Simulation summary

- orthorhombic hafnium oxide (HfO2) in Pca21, complex of C on the O site and Ti on the Hf site, charge +1, spin 1/2, on the O site with 3 Hf at a mean 2.10 Å, about C1 symmetry, nucleus: Ti with 6 O at 1.92 to 2.20 Å and 1 C at 1.94 Å, part of the defect, 1.94 Å from the atom with the most spin: DD-PBE0 on HSE06 geometries (remark: this charge is never the stable one; the electron may be partly the host's own) site spin magnetisation (Voronoi-cell integration) 0.124 electrons
- zinc blende GaP, complex of N on the P site and a P vacancy, charge 0, spin 1/2, about C1 symmetry, nucleus: Ga with 1 N at 2.06 Å and 2 P at 2.44 to 2.45 Å, with the most spin: hybrid DFT (HSE06) (remark: this charge is never the stable one) site spin magnetisation (Voronoi-cell integration) 0.410 electrons, s-projected spin magnetization within the atom's PAW sphere 0.147 electrons, l = 1 component of the spin population in the atom's PAW sphere 0.158 electrons, d-orbital spin population in the atom's PAW sphere 0.006 electrons
- sinoite (N2OSi2), vanadium on the Si site, charge -1, spin 1, about C1 symmetry, nucleus: Si with 1 O at 1.64 Å and 3 N at 1.67 to 1.74 Å, 3.2 Å from the atom with the most spin: PBEsol on HSE06 geometries site spin magnetisation (Voronoi-cell integration) 0.012 electrons
- monoclinic ZrO2 in P21/c, Ge on Zr's site next to a vacancy of O, charge +1, spin 1/2, on the O site with 3 Zr at a mean 2.09 Å, about C1 symmetry, nucleus: O with 3 Zr at 2.10 to 2.20 Å, 2.45 Å from the atom with the most spin: r2SCAN on HSE06 geometries (remark: this charge is never the stable one) site spin magnetisation (Voronoi-cell integration) 0.046 electrons
- Ge-I, complex of Al on a lattice site and S on a lattice site, at the measured lattice, charge 0, spin 1/2, about C3v symmetry, nucleus: Ge with 4 Ge at 2.45 Å, 3.92 Å from the atom with the most spin, mean of 6 alike: PBEsol on HSE06 geometries (remark: the cell is far too small for this state; sensitive to the k-mesh) site spin magnetisation (Voronoi-cell integration) 0.014 electrons
- alpha-quartz O2Si, complex of S on the O site and an O vacancy, charge -1, spin 1/2, about C1 symmetry, nucleus: Si with 4 O at 1.58 to 1.62 Å, 5.18 Å from the atom with the most spin: r2SCAN on HSE06 geometries (remark: a lower, rearranged state exists) site spin magnetisation (Voronoi-cell integration) 0.007 electrons
- cubic diamond (C), complex of B on a lattice site and S on a lattice site, charge 0, spin 1/2, about Cs symmetry, nucleus: C with 3 C at 1.52 to 1.54 Å and 1 B at 1.55 Å, 2.53 Å from the atom with the most spin: r2SCAN on HSE06 geometries site spin magnetisation (Voronoi-cell integration) 0.024 electrons
- hafnium zirconium oxide (HfZrO4) in Pc, complex of Al on the Hf site and Ta on the Hf site, polar orthorhombic phase, Hf and Zr in alternate (001) planes, charge -1, spin 1/2, about C1 symmetry, nucleus: Zr with 7 O at 2.08 to 2.29 Å, 3.39 Å from the atom with the most spin: r2SCAN on HSE06 geometries site spin magnetisation (Voronoi-cell integration) 0.016 electrons
- cubic O3Y2, complex of N on the O site and Si on the Y site, charge +3, spin 1/2, on the Y site with 6 O at a mean 2.28 Å, about C1 symmetry, nucleus: Y with 6 O at 2.18 to 2.47 Å, 3.37 Å from the atom with the most spin: DD-PBE0 on HSE06 geometries site spin magnetisation (Voronoi-cell integration) 0.006 electrons
- argutite (GeO2), Tc on the Ge site, charge +2, spin 1/2, about D2h symmetry, nucleus: Ge with 6 O at 1.85 to 1.99 Å, 3.5 Å from the atom with the most spin, mean of 4 alike: hybrid DFT (HSE06) site spin magnetisation (Voronoi-cell integration) 0.004 electrons, s-projected spin magnetization within the atom's PAW sphere 0.001 electrons, l = 1 component of the spin population in the atom's PAW sphere 0.002 electrons, d-orbital spin population in the atom's PAW sphere 0.001 electrons
- zinc blende InP in F-43m, complex of N on the P site and a H interstitial defect, charge 0, spin 1/2, about C3v symmetry, nucleus: P with 4 In at 2.55 Å, 2.55 Å from the atom with the most spin, mean of 3 alike: hybrid DFT (HSE06) site spin magnetisation (Voronoi-cell integration) 0.062 electrons, s-projected spin magnetization within the atom's PAW sphere 0.006 electrons, l = 1 component of the spin population in the atom's PAW sphere 0.026 electrons, d-orbital spin population in the atom's PAW sphere 0.002 electrons
- hexagonal La2O3 in P-3m1, F on O's site next to Zr on La's site, charge +1, spin 1/2, on the O site with 6 La at a mean 2.73 Å, about C1 symmetry, nucleus: Zr with 5 O at 2.06 to 2.16 Å, part of the defect and with the most spin: PBEsol on HSE06 geometries site spin magnetisation (Voronoi-cell integration) 0.254 electrons
- zircon-type HfO4Si, complex of F on the O site and Si on the Hf site, charge +2, spin 1/2, about C1 symmetry, nucleus: Si with 4 O at 1.57 to 1.67 Å, 1.67 Å from the atom with the most spin: DD-PBE0 on HSE06 geometries site spin magnetisation (Voronoi-cell integration) -0.014 electrons
- 4H-CSi, complex of Be on the Si site and F on the C site, 4H polytype, charge 0, spin 1/2, on the hexagonal site of Si and the quasi-cubic site of C, about C1 symmetry, nucleus: F with 2 Si at 1.85 Å, part of the defect, 2.58 Å from the atom with the most spin: PBEsol on HSE06 geometries (remark: this charge is never the stable one) site spin magnetisation (Voronoi-cell integration) 0.105 electrons
- rutile (O2Ti), Mn on the Ti site, charge 0, spin 3/2, about D2h symmetry, nucleus: Mn with 6 O at 1.90 to 1.93 Å, part of the defect and with the most spin: DD-PBE0 on HSE06 geometries site spin magnetisation (Voronoi-cell integration) 2.835 electrons
- wurtzite GaN, complex of F on the N site and Mn on the Ga site, charge +1, spin 5/2, about Cs symmetry, nucleus: Ga with 4 N at 1.92 to 1.96 Å, 3.08 Å from the atom with the most spin, mean of 2 alike: r2SCAN on HSE06 geometries site spin magnetisation (Voronoi-cell integration) 0.009 electrons
- diamond cubic Si in Fd-3m, complex of Zn on a lattice site and a Cr interstitial defect, charge +1, spin 3/2, about C3v symmetry, nucleus: Si with 4 Si at 2.34 to 2.35 Å, 4.9 Å from the atom with the most spin, mean of 3 alike: hybrid DFT (HSE06) (remark: may be spin-contaminated) site spin magnetisation (Voronoi-cell integration) -0.001 electrons, s-projected spin magnetization within the atom's PAW sphere 0.002 electrons, l = 1 component of the spin population in the atom's PAW sphere -0.004 electrons, d-orbital spin population in the atom's PAW sphere 0.001 electrons
- sapphire (Al2O3), Co interstitial defect, charge +2, spin 3/2, about Ci symmetry, nucleus: Co with 6 O at 1.98 to 1.99 Å and 2 Al at 2.25 Å, part of the defect and with the most spin: hybrid DFT (HSE06) site spin magnetisation (Voronoi-cell integration) 2.607 electrons, s-projected spin magnetization within the atom's PAW sphere 0.001 electrons, l = 1 component of the spin population in the atom's PAW sphere 0.007 electrons, d-orbital spin population in the atom's PAW sphere 2.584 electrons
- tetragonal rutile O2Sn, complex of N on the O site and N on the O site, charge +2, spin 1, about C1 symmetry, nucleus: Sn with 6 O at 2.04 to 2.07 Å, 4.58 Å from the atom with the most spin: DD-PBE0 on HSE06 geometries site spin magnetisation (Voronoi-cell integration) 0.000 electrons
- zinc-blende SiGe in F-43m, P on Ge's site next to Sb on Si's site, an ordered alloy, charge +1, spin 1/2, about C3v symmetry, nucleus: Si with 4 Ge at 2.40 Å, 5.83 Å from the atom with the most spin, mean of 3 alike: hybrid DFT (HSE06) site spin magnetisation (Voronoi-cell integration) 0.013 electrons, s-projected spin magnetization within the atom's PAW sphere 0.003 electrons, l = 1 component of the spin population in the atom's PAW sphere 0.004 electrons